DFT results

22.4 O/nm² adsorbed on the initially bare 4H-SiC (11$\bar{2}$0) surface, 1.07 nm² surface cell / r2SCAN+rVV10 (remark: a lower structure may exist; a rebuilt layer, which a real surface needn't reach) / mean net atomic charge (Bader) before modification, surface Si that gains 1 added O neighbors 2.91 e / final-state mean Bader charge of surface silicon bonded to 1 added O 3.02 e / d$_{bb}$(Si–C), mean over intact back bonds, before modification, surface Si bonded to 1 added O 1.887 Å / mean Si–C back-bond length after modification, intact back bonds of surface Si bonded to 1 added O 1.883 Å
GaN(10$\bar{1}$0):OH,H (one OH per top Ga, one H per top N) + 2.0 HF nm⁻², 0.99 nm² surface cell / r2SCAN+rVV10 (remark: a rebuilt layer, which a real surface needn't reach) / mean net atomic charge (Bader) before modification, surface O that gains 1 added H neighbors -1.26 e / final-state mean Bader charge of surface oxygen bonded to 1 added H -1.23 e
I-adsorbed Al(100) (θ = 3.1 I/nm², initially adsorbate-free surface), 1.27 nm² surface cell / r2SCAN+rVV10 (remark: a rebuilt layer, which a real surface needn't reach) / mean net atomic charge (Bader) before modification, surface Al that gains 1 added I neighbors 0.00 e / final-state mean Bader charge of surface aluminum bonded to 1 added I 0.24 e / starting mean length of the surviving Al–Al back bonds at surface Al to which 1 added I will be bonded 2.841 Å / average length of the unbroken Al–Al back bonds after surface modification, for surface Al atoms with 1 added I attached 2.807 Å
I-adsorbed Rh(111) (θ = 4.0 I/nm², initially adsorbate-free surface), 0.75 nm² surface cell / r2SCAN+rVV10 (remark: r2SCAN+rVV10's magnetism here may be an artefact) / mean net atomic charge (Bader) before modification, surface Rh that gains 1 added I neighbors -0.05 e / final-state mean Bader charge of surface rhodium bonded to 1 added I 0.00 e / starting mean length of the surviving Rh–Rh back bonds at surface Rh to which 1 added I will be bonded 2.668 Å / average length of the unbroken Rh–Rh back bonds after surface modification, for surface Rh atoms with 1 added I attached 2.673 Å